Simulation summary

Compound & Case & Method & Remark & 0/-1 CTL relative to the Si0.75Ge0.25 VBM [eV] & 0/-2 CTL relative to the Si0.75Ge0.25 VBM [eV] & -1/-2 CTL relative to the Si0.75Ge0.25 VBM [eV] \\
\hline
an O vacancy near the interface of SiO2 on Si0.75Ge0.25(110) strained to Si & 0.3 Å into the amorphous SiO2 from interface 1 & HISS & one site in one model; one charge is only metastable; includes a wider rearrangement of the stack; the same calculation in HSE06 missed its lab check & 2.86 & 2.08 & 1.31 \\